Q: What does HSE06 give for Tl3Ge2Cl7 (space group I4/mmm)?
A: The theoretical band gap is 1.7 eV.

Task: estimate the HSE06 result for F4 K1 V1 (space group Pna21, No. 33).
Answer: theoretical band gap 3.6 eV

Q: What does HSE06 give for Ac2 Pa1 S6 Tl1 (space group R3, No. 146)?
A: The theoretical band gap is 2.4 eV.

Task: estimate the r²SCAN+U result for F4 In2 Mn1 (space group I4/mmm, No. 139).
Answer: theoretical band gap 2.3 eV